Simulation summary

Compound & Symmetry & Method & Bulk modulus [GPa] & measured \\
\hline
BaLa₃Ga₄ & No. 47 & r²SCAN+rVV10 & 35 & - \\
LaPd₅ & No. 191 & r²SCAN & 140 & - \\
La₄Sc₄AsSe₁₀Br & No. 1 & r²SCAN & 62 & - \\
Zr32BC24N7 & P4/mmm & r²SCAN & 236 & - \\
Ni₃Ga₃Al & No. 160 & r²SCAN & 148 & - \\
LiCuZn4In2Te8 & P-42m & r²SCAN+rVV10 & 45 & - \\
full-Heusler Co₂TaSi & - & r²SCAN & 237 & - \\
half-Heusler LiZnAs & No. 216 & r²SCAN & 61 & - \\
ScZr₂Rh₂ & No. 139 & r²SCAN & 144 & - \\
Mg₉Te₂Se₅S₂ & No. 31 & r²SCAN+rVV10 & 49 & - \\
Ba₁₇Hf₁₈N₃₆ & No. 99 & r²SCAN & 108 & - \\
Zr₄Co₇Sn₄ & No. 121 & r²SCAN & 145 & - \\
TiS₃ & No. 11 & r²SCAN+D3 & 45 & - \\
Sr₂CaWO₆ & No. 14 & r²SCAN+rVV10 & 132 & - \\
Y₂Ir₆Be & No. 225 & r²SCAN & 212 & - \\
Pt₆SnSb & No. 99 & r²SCAN & 189 & - \\
NiGeAs & Pmn21 & r²SCAN & 122 & - \\
Ba₃NTe & No. 63 & r²SCAN & 20 & - \\
Ca2V2O7 & P-1 & r²SCAN & 76 & - \\
Bi2Se2S & Pnma & r²SCAN+D4 & 28 & - \\
FeGa₃O₆ & No. 11 & r²SCAN+U & 177 & - \\
Ni₁₈Co₅O₂₄ & No. 164 & r²SCAN+U & 203 & - \\
Pt3Cd7 & I4/mmm & r²SCAN & 88 & - \\
Pd₄Te & No. 114 & r²SCAN & 140 & - \\
SiC & Pbca & r²SCAN & 224 & SiC (phase not stated): bulk modulus 226 GPa (ceramic, ultrasonic pulse-echo) \\
LaBi₄CrV₅W₃O₃₂ & No. 1 & r²SCAN+rVV10 & 65 & - \\
Sr₂Ni₃ & No. 166 & r²SCAN & 41 & - \\
Mg₉Sb₂AsN₃ & No. 65 & r²SCAN+rVV10 & 90 & - \\
CoF₂ & No. 136 & r²SCAN+U & 116 & bulk modulus 102 GPa \\
LiMg₄RhF₁₂ & No. 18 & r²SCAN & 92 & - \\
LiCu₅Mg₃Zn₄Al₄Se₁₆ & No. 1 & r²SCAN & 63 & - \\
CuNiVO₄ & No. 91 & r²SCAN+U & 174 & - \\